Relaxed structures from a DFT study of Zn on Al's site next to a vacancy of Al in Al2O3 (R-3c)

They can include metastable forms and reference structures, such as a clean host or a free molecule. Learned potentials proposed many of the starting structures, and made any amorphous part.

A periodic cell (Al74O114Zn, charge -1, net moment 3 μB), relaxed in HSE06:
189
Lattice="4.7529 10.9763 -4.3267 7.1293 -9.6043 -4.3267 -11.8822 -1.372 -4.3267" pbc="T T T"
O -0.742 -1.497 -11.889
O 1.601 0.079 -11.898
O -0.931 1.358 -11.88
Al -0.014 -0.028 -11.042
Al -0.002 -2.768 -10.586
Al -2.381 1.37 -10.563
Al 2.371 1.352 -10.566
O 3.106 2.86 -9.755
O -1.549 -5.165 -9.709
O -3.835 -4.113 -9.726
O 0.938 -4.112 -9.727
O -1.642 -2.886 -9.73
O 3.108 -2.856 -9.732
O -4.019 -1.263 -9.736
O 0.716 -1.275 -9.728
O 5.474 -1.259 -9.739
O -1.46 -0.011 -9.73
O 3.287 -0.015 -9.713
O -4.019 1.259 -9.738
O 0.721 1.254 -9.736
O 5.478 1.264 -9.749
O -1.645 2.852 -9.732
O -3.822 4.114 -9.744
O 0.918 4.117 -9.74
O -1.653 5.38 -9.727
Al 0.079 -5.518 -8.866
Al -4.786 -5.413 -8.851
Al -2.387 -1.363 -8.876
Al 2.37 -1.379 -8.887
Al 7.123 -1.373 -8.899
Al -4.755 2.744 -8.899
Al 0.001 2.742 -8.882
Al 4.755 2.746 -8.896
Al -2.38 6.865 -8.89
Al -4.767 -8.264 -8.36
Al -2.381 -4.08 -8.358
Al 2.396 -4.11 -8.416
Al -4.762 0.011 -8.406
Al 0.001 0.001 -8.403
Al 4.747 0.002 -8.414
Al 9.499 -0.007 -8.411
Al -2.375 4.115 -8.407
Al 2.378 4.123 -8.408
Al -4.762 8.214 -8.413
O -3.112 -8.337 -7.582
O -0.792 -6.609 -7.569
O -3.312 -5.486 -7.599
O 1.474 -5.482 -7.566
O -5.497 -4.216 -7.56
O 4.036 -4.224 -7.569
O -3.115 -2.618 -7.557
O 1.657 -2.631 -7.566
O 6.391 -2.624 -7.579
O -5.667 -1.382 -7.591
O -0.928 -1.365 -7.567
O 3.834 -1.374 -7.569
O 8.576 -1.37 -7.572
O -3.105 -0.108 -7.568
O 1.649 -0.115 -7.574
O 6.398 -0.107 -7.576
O -5.467 1.494 -7.587
O -0.729 1.484 -7.577
O 4.025 1.485 -7.583
O 8.779 1.479 -7.564
O -3.284 2.745 -7.574
O 1.456 2.743 -7.588
O 6.212 2.741 -7.586
O -5.449 4.025 -7.607
O -0.726 4.006 -7.577
O 4.029 4.004 -7.59
O 8.786 4.005 -7.566
O -7.859 5.598 -7.577
O -3.101 5.596 -7.57
O 1.644 5.602 -7.577
O -5.678 6.852 -7.568
O -0.925 6.86 -7.579
O -3.113 8.102 -7.567
O -1.018 -9.719 -7.541
O -5.488 -6.743 -7.543
O -0.722 -4.175 -7.541
Al 9.457 -2.821 -6.799
Al -7.137 -6.858 -6.719
Al -2.388 -6.852 -6.73
Al 2.405 -6.848 -6.717
Al -4.771 -2.727 -6.714
Al 0.007 -2.724 -6.717
Al 4.757 -2.736 -6.733
Al -7.176 1.448 -6.733
Al -2.37 1.379 -6.725
Al 2.381 1.383 -6.726
Al 7.122 1.376 -6.73
Al -4.747 5.48 -6.733
Al 0.007 5.482 -6.724
Al 4.744 5.484 -6.727
Al -2.382 9.587 -6.726
Al 2.398 -9.596 -6.251
Al 4.777 -5.48 -6.263
Al -7.145 -1.351 -6.267
Al 2.381 -1.369 -6.251
Al 7.133 -1.37 -6.256
Al -4.756 2.743 -6.268
Al -2.376 6.854 -6.252
Al 7.126 6.855 -6.252
Al -4.766 -5.489 -6.227
Al -0.021 -5.466 -6.24
Al -2.382 -1.362 -6.232
Al 0.022 2.753 -6.233
Al 4.737 2.755 -6.239
Al 2.374 6.835 -6.233
O -6.389 0.101 -5.476
O -8.595 1.239 -5.471
O -6.391 2.695 -5.48
O 5.52 4.237 -5.464
O 3.132 -8.113 -5.382
O 0.923 -6.856 -5.424
O 5.705 -6.83 -5.395
O -1.667 -5.584 -5.393
O 3.121 -5.597 -5.409
O 7.639 -5.609 -5.382
O -8.781 -4.019 -5.406
O -4.029 -4.001 -5.414
O 0.73 -4 -5.4
O 5.476 -3.992 -5.401
O -6.218 -2.738 -5.411
O -1.46 -2.732 -5.396
O 3.295 -2.745 -5.408
O -8.792 -1.518 -5.409
O -4.034 -1.476 -5.404
O 0.73 -1.486 -5.41
O 5.481 -1.481 -5.41
O -1.643 0.111 -5.407
O 3.111 0.098 -5.418
O 0.915 1.342 -5.444
O -3.821 1.376 -5.411
O 5.682 1.375 -5.421
O -1.638 2.628 -5.407
O 3.101 2.621 -5.425
O -4.013 4.227 -5.408
O 0.726 4.231 -5.412
O -1.463 5.488 -5.411
O 3.307 5.489 -5.419
O 0.703 6.774 -5.446
O 5.485 6.756 -5.418
O 3.096 8.342 -5.408
O 0.921 9.608 -5.405
Al 2.377 -4.12 -4.566
Al -4.777 0.024 -4.571
Al 0.008 0.001 -4.566
Al 4.756 0.012 -4.57
Al -2.364 4.108 -4.57
Al 4.743 8.22 -4.569
Al 4.758 -8.243 -4.546
Al -2.383 -4.105 -4.55
Al -9.528 -0.054 -4.545
Al 2.391 4.114 -4.359
Al 2.381 -6.862 -4.083
Al -4.76 -2.733 -4.08
Al 0.001 -2.746 -4.079
Al 4.73 -2.731 -4.087
Al -2.373 1.362 -4.079
Al 2.393 1.364 -4.103
Al 0.003 5.487 -4.106
Al 4.761 5.479 -4.104
Zn -7.113 1.365 -3.927
O 1.651 -5.373 -3.257
O 1.456 -0.017 -3.252
O 4.039 1.246 -3.271
O 1.636 2.77 -3.314
O 3.927 4.115 -3.349
O 1.597 5.437 -3.329
O -0.922 -4.112 -3.246
O 3.833 -4.115 -3.245
O -3.108 -2.856 -3.249
O 1.652 -2.858 -3.246
O -5.491 -1.254 -3.248
O -0.722 -1.267 -3.24
O 4.019 -1.264 -3.245
O -3.262 -0.025 -3.244
O -5.335 1.254 -3.204
O -0.724 1.253 -3.241
O -3.079 2.86 -3.235
O -0.913 4.112 -3.246
Al 0.094 2.735 -2.466
Al -2.369 -1.386 -2.404
Al 2.373 -1.377 -2.402
Al 0.001 -0.001 -1.924
O 0.91 -1.384 -1.081
O -1.642 -0.11 -1.069
O 0.723 1.481 -1.069

A periodic cell (Al74O114Zn, charge -2, net moment 2 μB), relaxed in HSE06:
189
Lattice="4.7529 10.9763 -4.3267 7.1293 -9.6043 -4.3267 -11.8822 -1.372 -4.3267" pbc="T T T"
O -0.726 -1.489 -11.902
O 1.648 0.11 -11.911
O -0.921 1.373 -11.917
Al 0.003 0.011 -11.054
Al 0.006 -2.743 -10.576
Al -2.355 1.383 -10.558
Al 2.363 1.383 -10.568
O -1.459 -0.034 -9.785
O 0.73 1.248 -9.76
O 3.145 2.865 -9.791
O 0.936 4.116 -9.753
O -1.678 5.407 -9.782
O -1.647 -5.37 -9.727
O -3.838 -4.101 -9.724
O 0.918 -4.117 -9.734
O -1.648 -2.856 -9.737
O 3.106 -2.854 -9.739
O -4.018 -1.257 -9.731
O 0.737 -1.275 -9.748
O 5.486 -1.265 -9.735
O 3.306 0.001 -9.747
O -4.015 1.26 -9.732
O 5.488 1.256 -9.736
O -1.654 2.865 -9.749
O -3.843 4.118 -9.738
Al -4.763 -5.476 -8.879
Al 0.005 -5.491 -8.894
Al -2.366 -1.358 -8.885
Al 2.379 -1.367 -8.897
Al 7.122 -1.364 -8.879
Al -4.739 2.738 -8.881
Al 4.753 2.744 -8.899
Al -2.383 6.858 -8.897
Al 0.013 2.74 -8.685
Al -4.753 -8.223 -8.416
Al -2.375 -4.113 -8.408
Al 2.386 -4.12 -8.415
Al -4.728 -0.001 -8.387
Al 0.014 -0.003 -8.432
Al 4.746 0.011 -8.407
Al 9.506 0.005 -8.408
Al -2.374 4.113 -8.433
Al 2.383 4.11 -8.432
Al -4.762 8.23 -8.412
O -0.74 1.4 -7.674
O 1.554 2.744 -7.677
O -0.771 4.081 -7.687
O -0.923 -9.609 -7.583
O -3.101 -8.344 -7.59
O -5.485 -6.743 -7.578
O -0.729 -6.744 -7.584
O -3.297 -5.481 -7.574
O 1.454 -5.488 -7.571
O -5.483 -4.224 -7.578
O -0.725 -4.23 -7.574
O 4.024 -4.22 -7.57
O -3.098 -2.637 -7.569
O 1.649 -2.643 -7.574
O 6.393 -2.612 -7.558
O -5.636 -1.393 -7.569
O -0.913 -1.392 -7.587
O 3.841 -1.382 -7.592
O 8.579 -1.361 -7.567
O -3.082 -0.104 -7.561
O 1.665 -0.127 -7.601
O 6.402 -0.105 -7.567
O -5.463 1.489 -7.567
O 4.041 1.494 -7.588
O 8.775 1.486 -7.576
O 6.221 2.748 -7.572
O -3.293 2.75 -7.568
O -5.477 4.005 -7.57
O 4.056 4.027 -7.608
O 8.778 4.008 -7.577
O -7.851 5.6 -7.567
O -3.115 5.609 -7.581
O 1.646 5.599 -7.575
O -5.672 6.852 -7.567
O -0.93 6.864 -7.573
O -3.109 8.125 -7.576
Al -0.055 5.405 -6.796
Al -7.124 -6.865 -6.725
Al -2.387 -6.863 -6.729
Al 2.371 -6.86 -6.721
Al -4.742 -2.755 -6.728
Al -0.003 -2.747 -6.731
Al 4.734 -2.737 -6.723
Al 9.511 -2.721 -6.718
Al -7.101 1.383 -6.714
Al 7.136 1.383 -6.717
Al -2.214 1.459 -6.706
Al 2.334 1.451 -6.734
Al -4.749 5.481 -6.727
Al 4.756 5.481 -6.732
Al -2.382 9.606 -6.73
Al -0.002 -5.492 -6.254
Al 4.737 -5.483 -6.261
Al 2.359 -1.352 -6.27
Al -2.379 -1.348 -6.258
Al 4.754 2.746 -6.266
Al 2.37 6.841 -6.259
Al -2.372 6.854 -6.252
Al 7.128 6.852 -6.253
Al 2.376 -9.6 -6.249
Al -4.757 -5.513 -6.233
Al -7.11 -1.365 -6.249
Al 7.122 -1.357 -6.232
Al -4.711 2.72 -6.241
Al -9.533 2.768 -6.24
O 3.115 0.1 -5.48
O 0.949 1.207 -5.453
O 3.121 2.699 -5.482
O 3.103 -8.123 -5.397
O 0.929 -6.859 -5.413
O 5.669 -6.855 -5.411
O -1.643 -5.59 -5.418
O 3.098 -5.592 -5.398
O 7.842 -5.582 -5.385
O -8.787 -4.005 -5.411
O -4.035 -4.012 -5.408
O 0.724 -4.018 -5.406
O 5.473 -3.995 -5.41
O -1.468 -2.754 -5.413
O -6.212 -2.744 -5.406
O 3.287 -2.736 -5.412
O -8.783 -1.484 -5.42
O -4.023 -1.497 -5.396
O 0.714 -1.517 -5.407
O 5.47 -1.471 -5.404
O -6.395 0.11 -5.374
O -1.645 0.092 -5.394
O -3.871 1.345 -5.384
O -8.59 1.376 -5.423
O 5.686 1.379 -5.411
O -6.392 2.633 -5.407
O -4.034 4.236 -5.404
O 5.493 4.23 -5.409
O 0.824 4.432 -5.38
O -1.451 5.489 -5.407
O 3.311 5.493 -5.4
O 0.734 6.724 -5.402
O 5.481 6.75 -5.406
O 3.09 8.33 -5.401
O 0.914 9.596 -5.406
O -1.754 2.604 -5.346
Al 4.752 -8.229 -4.559
Al -2.386 -4.123 -4.571
Al 2.374 -4.112 -4.566
Al -9.506 0.001 -4.57
Al -4.748 -0.007 -4.557
Al 4.733 0.031 -4.569
Al -2.356 4.086 -4.602
Al 4.743 8.226 -4.559
Al -0.036 -0.049 -4.531
Al 2.453 4.083 -4.538
Al 2.379 -6.859 -4.084
Al -0.011 -2.76 -4.09
Al -4.76 -2.75 -4.086
Al 4.747 -2.732 -4.085
Al -7.126 1.368 -4.081
Al -2.391 1.399 -4.105
Al 4.771 5.492 -4.088
Al -0.016 5.519 -4.031
Zn 2.386 1.364 -3.907
O 3.826 -4.114 -3.252
O 1.65 -5.38 -3.242
O -0.926 -4.124 -3.243
O -3.119 -2.867 -3.237
O 1.639 -2.877 -3.24
O -5.482 -1.267 -3.238
O -0.774 -1.303 -3.239
O 4.015 -1.255 -3.248
O 1.36 -0.126 -3.204
O -3.304 0 -3.231
O -0.733 1.245 -3.234
O -5.491 1.26 -3.221
O 4.171 1.253 -3.204
O -3.124 2.863 -3.201
O 1.583 2.999 -3.237
O -0.928 4.133 -3.241
O 3.848 4.122 -3.238
O 1.653 5.433 -3.215
Al -2.396 -1.383 -2.4
Al 2.369 -1.393 -2.396
Al -0.023 2.748 -2.415
Al -0.009 -0.016 -1.913
O 0.908 -1.389 -1.054
O -1.657 -0.12 -1.075
O 0.731 1.489 -1.097

A periodic cell (Al74O114Zn, charge -3, net moment 1 μB), relaxed in HSE06:
189
Lattice="4.7529 10.9763 -4.3267 7.1293 -9.6043 -4.3267 -11.8822 -1.372 -4.3267" pbc="T T T"
O -0.742 -1.485 -11.901
O 1.65 0.112 -11.893
O -0.907 1.365 -11.912
Al -0.004 -0.001 -11.051
Al -0.023 -2.746 -10.553
Al -2.378 1.376 -10.601
Al 2.382 1.375 -10.582
O -3.975 1.329 -9.857
O -3.989 -1.342 -9.85
O -1.626 2.867 -9.769
O -1.648 -5.382 -9.737
O -3.836 -4.144 -9.748
O 0.911 -4.11 -9.72
O -1.662 -2.856 -9.737
O 3.092 -2.846 -9.734
O 0.724 -1.261 -9.738
O 5.444 -1.288 -9.689
O -1.463 0.005 -9.723
O 3.28 -0.002 -9.74
O 0.731 1.262 -9.746
O 5.452 1.251 -9.709
O 3.11 2.865 -9.747
O -3.829 4.108 -9.739
O 0.931 4.114 -9.749
O -1.648 5.382 -9.745
Al -4.754 -5.494 -8.898
Al -0.006 -5.504 -8.87
Al 2.372 -1.362 -8.882
Al 7.113 -1.364 -8.888
Al -2.52 -1.311 -8.884
Al -4.729 2.585 -8.89
Al -0.002 2.745 -8.907
Al 4.766 2.746 -8.888
Al -2.361 6.859 -8.872
Al -4.748 -8.243 -8.429
Al -2.371 -4.101 -8.433
Al 2.382 -4.111 -8.404
Al -0.028 -0.013 -8.414
Al 4.767 0.017 -8.385
Al 9.452 0.002 -8.365
Al -2.395 4.111 -8.437
Al 2.379 4.117 -8.427
Al -4.756 8.235 -8.408
O -0.9 -9.612 -7.594
O -3.096 -8.342 -7.575
O -5.472 -6.751 -7.583
O -0.713 -6.756 -7.572
O -3.29 -5.491 -7.582
O -5.48 -4.239 -7.574
O -0.733 -4.227 -7.566
O 4.029 -4.177 -7.572
O -3.103 -2.653 -7.594
O 1.652 -2.626 -7.566
O 6.398 -2.648 -7.565
O -0.912 -1.396 -7.584
O 3.822 -1.355 -7.555
O 8.593 -1.428 -7.604
O 1.633 -0.11 -7.574
O 6.399 -0.13 -7.571
O -0.716 1.496 -7.598
O 3.978 1.499 -7.614
O 8.79 1.498 -7.581
O -3.291 2.756 -7.618
O 1.455 2.752 -7.584
O 6.193 2.751 -7.581
O -5.484 4.022 -7.555
O -0.717 4.029 -7.615
O 4.011 4.019 -7.567
O 8.809 4.034 -7.625
O -7.851 5.59 -7.567
O -3.106 5.602 -7.57
O 1.645 5.599 -7.578
O -5.683 6.867 -7.564
O -0.923 6.876 -7.574
O -3.123 8.113 -7.556
O 1.446 -5.455 -7.55
O -5.673 -1.372 -7.455
O -3.104 -0.125 -7.478
O -5.508 1.492 -7.494
O 1.632 -8.281 -7.444
Al -2.353 -6.861 -6.75
Al -7.131 -6.861 -6.738
Al 2.363 -6.842 -6.705
Al -4.728 -2.784 -6.732
Al 9.506 -2.751 -6.729
Al 0.009 -2.744 -6.733
Al 4.754 -2.725 -6.721
Al -7.18 1.374 -6.742
Al -2.348 1.409 -6.703
Al 2.374 1.373 -6.733
Al -4.758 5.498 -6.724
Al -0.019 5.503 -6.75
Al 4.76 5.481 -6.721
Al -2.385 9.59 -6.704
Al -4.751 0.013 -6.522
Al 7.124 1.37 -6.526
Al 2.297 -9.609 -6.329
Al -4.748 -5.496 -6.254
Al 4.737 -5.479 -6.256
Al -2.321 -1.374 -6.259
Al 7.135 -1.377 -6.267
Al -9.51 2.741 -6.251
Al 4.748 2.741 -6.268
Al -4.779 2.79 -6.263
Al 0.008 2.76 -6.269
Al 2.368 6.82 -6.251
Al -0.001 -5.488 -6.245
Al -7.154 -1.408 -6.243
Al 2.382 -1.354 -6.229
Al 7.138 6.841 -6.229
Al -2.379 6.861 -6.242
O -3.881 1.365 -5.598
O -4.019 -1.475 -5.506
O -6.401 0.116 -5.529
O -1.581 0.075 -5.462
O 5.585 1.38 -5.52
O -1.629 2.711 -5.503
O 3.112 -8.127 -5.42
O 5.681 -6.869 -5.426
O 0.911 -6.82 -5.361
O -1.653 -5.592 -5.409
O 3.099 -5.58 -5.385
O 7.857 -5.605 -5.415
O -8.779 -4.01 -5.394
O -4.026 -4.011 -5.42
O 0.731 -4 -5.398
O 5.478 -4.004 -5.406
O -6.218 -2.751 -5.374
O -1.447 -2.759 -5.406
O 3.295 -2.735 -5.394
O -8.786 -1.491 -5.397
O 0.734 -1.485 -5.396
O 5.491 -1.478 -5.382
O 3.113 0.117 -5.408
O -8.588 1.375 -5.426
O 0.926 1.378 -5.42
O -6.405 2.65 -5.382
O 3.088 2.646 -5.424
O -4.03 4.25 -5.407
O 0.734 4.238 -5.422
O 5.48 4.222 -5.391
O -1.459 5.49 -5.411
O 3.299 5.48 -5.406
O 0.718 6.744 -5.419
O 5.481 6.749 -5.399
O 3.114 8.297 -5.397
O 0.93 9.578 -5.368
Al 4.735 -8.24 -4.574
Al -2.396 -4.109 -4.57
Al -9.476 0.018 -4.562
Al -0.024 0.023 -4.561
Al 4.872 0.096 -4.557
Al -2.375 4.093 -4.572
Al 2.374 4.109 -4.568
Al 2.38 -4.115 -4.549
Al 4.752 8.227 -4.547
Al 2.376 -6.877 -4.068
Al 0.004 -2.747 -4.088
Al 4.752 -2.719 -4.085
Al -4.781 -2.602 -4.096
Al -6.964 1.311 -4.099
Zn -2.496 1.347 -4.052
Al 2.383 1.35 -4.108
Al -0.006 5.487 -4.098
Al 4.78 5.476 -4.085
O -3.107 -2.854 -3.263
O 4.007 1.259 -3.27
O 1.655 2.853 -3.254
O -0.916 4.115 -3.254
O 1.645 5.369 -3.251
O 1.654 -5.374 -3.225
O -0.923 -4.123 -3.24
O 3.838 -4.103 -3.24
O 1.649 -2.866 -3.234
O -0.719 -1.291 -3.226
O 4.028 -1.268 -3.221
O 1.483 -0.026 -3.247
O -0.629 1.235 -3.219
O -3.159 2.984 -3.221
O 3.823 4.127 -3.249
O -5.507 -1.322 -3.111
O -3.257 -0.112 -3.054
Al 2.381 -1.387 -2.402
Al -0.001 2.733 -2.421
Al -2.324 -1.488 -2.317
Al 0.021 0.01 -1.939
O 0.916 -1.377 -1.073
O -1.65 -0.121 -1.104
O 0.751 1.48 -1.064

A periodic cell (Al74O114Zn, charge -1, net moment 3 μB), relaxed in DD-r2SCAN (32.2% exact exchange):
189
Lattice="4.7188 10.8976 -4.2966 7.0782 -9.5354 -4.2966 -11.797 -1.3622 -4.2966" pbc="T T T"
O -0.738 -1.486 -11.808
O 1.588 0.079 -11.817
O -0.924 1.347 -11.799
Al -0.016 -0.027 -10.966
Al -0.007 -2.747 -10.51
Al 2.353 1.345 -10.495
Al -2.364 1.361 -10.495
O -1.536 -5.157 -9.651
O -3.805 -4.08 -9.662
O 0.926 -4.086 -9.659
O -1.634 -2.864 -9.659
O 3.085 -2.836 -9.665
O -3.991 -1.253 -9.671
O 0.711 -1.266 -9.661
O 5.434 -1.25 -9.674
O -1.45 -0.008 -9.665
O 3.262 -0.013 -9.651
O 0.717 1.247 -9.67
O -3.99 1.251 -9.672
O 5.438 1.257 -9.687
O -1.632 2.833 -9.668
O 3.084 2.84 -9.691
O -3.795 4.086 -9.677
O 0.911 4.089 -9.675
O -1.641 5.344 -9.662
Al 0.087 -5.486 -8.797
Al -4.748 -5.361 -8.783
Al -2.366 -1.355 -8.823
Al 2.353 -1.368 -8.827
Al 7.072 -1.362 -8.84
Al -4.72 2.725 -8.838
Al 0 2.723 -8.821
Al 4.721 2.726 -8.835
Al -2.363 6.817 -8.829
Al 2.38 -4.08 -8.358
Al -4.725 0.011 -8.351
Al 4.713 0.002 -8.36
Al 9.431 -0.004 -8.356
Al -2.358 4.087 -8.351
Al 2.361 4.094 -8.352
Al -4.729 8.154 -8.357
Al -4.741 -8.205 -8.307
Al -2.36 -4.041 -8.306
Al 0.001 0.001 -8.347
O -3.283 -5.441 -7.551
O -5.412 3.995 -7.552
O -1.013 -9.641 -7.499
O -3.096 -8.274 -7.533
O -5.446 -6.691 -7.497
O -0.786 -6.567 -7.517
O 1.468 -5.444 -7.512
O -5.457 -4.181 -7.507
O 4.008 -4.195 -7.517
O -0.714 -4.148 -7.496
O -3.093 -2.598 -7.506
O 1.646 -2.614 -7.516
O 6.346 -2.605 -7.528
O -5.626 -1.37 -7.539
O -0.918 -1.356 -7.517
O 3.808 -1.364 -7.519
O 8.514 -1.356 -7.522
O -3.081 -0.106 -7.519
O 1.638 -0.113 -7.524
O 6.351 -0.104 -7.526
O -5.426 1.482 -7.535
O -0.723 1.474 -7.527
O 3.996 1.473 -7.534
O 8.715 1.47 -7.514
O -3.259 2.726 -7.523
O 1.446 2.724 -7.538
O 6.167 2.721 -7.535
O -0.721 3.979 -7.526
O 4 3.977 -7.539
O 8.723 3.979 -7.514
O -7.805 5.557 -7.522
O -3.08 5.557 -7.518
O 1.632 5.561 -7.527
O -5.638 6.803 -7.515
O -0.918 6.811 -7.527
O -3.092 8.046 -7.517
Al 9.385 -2.792 -6.758
Al -7.085 -6.807 -6.674
Al -2.371 -6.802 -6.685
Al 2.394 -6.8 -6.668
Al -4.735 -2.704 -6.667
Al 0.008 -2.705 -6.673
Al 4.724 -2.718 -6.687
Al -7.119 1.434 -6.689
Al -2.352 1.369 -6.68
Al 2.364 1.373 -6.68
Al 7.071 1.367 -6.685
Al -4.715 5.441 -6.687
Al 0.007 5.443 -6.677
Al 4.71 5.445 -6.68
Al -2.367 9.521 -6.684
Al 2.384 -9.527 -6.212
Al -4.731 -5.447 -6.184
Al -0.02 -5.428 -6.197
Al 4.747 -5.446 -6.217
Al -2.364 -1.352 -6.194
Al 2.365 -1.36 -6.21
Al 7.081 -1.357 -6.217
Al -7.092 -1.337 -6.221
Al -4.721 2.722 -6.226
Al 0.022 2.734 -6.192
Al 4.703 2.736 -6.197
Al -2.359 6.805 -6.211
Al 2.357 6.786 -6.191
Al 7.074 6.807 -6.21
O -8.573 1.25 -5.454
O 0.916 -6.808 -5.387
O 5.667 -6.785 -5.354
O 3.101 -5.556 -5.371
O 7.609 -5.552 -5.352
O -1.654 -5.543 -5.358
O -8.718 -3.989 -5.369
O -4 -3.972 -5.377
O 0.726 -3.973 -5.365
O 5.444 -3.966 -5.364
O -6.174 -2.717 -5.374
O -1.449 -2.714 -5.363
O 3.273 -2.727 -5.372
O -8.731 -1.503 -5.373
O -4.004 -1.465 -5.369
O 0.726 -1.476 -5.374
O 5.443 -1.47 -5.373
O -6.35 0.104 -5.431
O -1.63 0.11 -5.373
O 3.09 0.097 -5.382
O 0.908 1.331 -5.41
O -3.793 1.366 -5.376
O 5.64 1.366 -5.384
O -1.625 2.61 -5.371
O 3.078 2.602 -5.39
O -6.346 2.667 -5.437
O -3.985 4.195 -5.371
O 0.721 4.201 -5.377
O 5.481 4.206 -5.428
O -1.453 5.448 -5.374
O 3.284 5.449 -5.383
O 0.698 6.726 -5.41
O 5.446 6.708 -5.38
O 3.074 8.28 -5.371
O 0.914 9.539 -5.37
O 3.11 -8.056 -5.345
Al 4.726 -8.179 -4.522
Al -2.366 -4.075 -4.519
Al 2.361 -4.091 -4.534
Al -9.469 -0.057 -4.512
Al -4.746 0.024 -4.545
Al 0.008 0 -4.537
Al 4.723 0.012 -4.537
Al -2.347 4.078 -4.537
Al 4.709 8.161 -4.535
Al 2.374 4.083 -4.327
Al 2.364 -6.814 -4.055
Al -4.725 -2.713 -4.053
Al 0.002 -2.728 -4.054
Al 4.696 -2.71 -4.06
Al -2.358 1.35 -4.055
Al 2.375 1.356 -4.078
Al 0.005 5.447 -4.079
Al 4.725 5.438 -4.077
Zn -7.047 1.356 -3.884
O 1.623 2.749 -3.292
O 3.902 4.081 -3.328
O 1.588 5.402 -3.308
O 1.64 -5.335 -3.236
O -0.913 -4.083 -3.225
O 3.807 -4.084 -3.224
O -3.086 -2.836 -3.228
O 1.641 -2.837 -3.225
O -0.716 -1.26 -3.219
O 3.991 -1.255 -3.224
O -5.453 -1.245 -3.228
O -3.235 -0.028 -3.225
O 1.446 -0.017 -3.231
O -5.285 1.246 -3.182
O -0.72 1.241 -3.222
O 4.009 1.239 -3.247
O -3.053 2.839 -3.214
O -0.902 4.082 -3.221
Al 0.09 2.708 -2.455
Al -2.351 -1.377 -2.389
Al 2.357 -1.366 -2.386
Al 0 -0.003 -1.915
O 0.903 -1.374 -1.074
O -1.629 -0.11 -1.064
O 0.716 1.472 -1.066
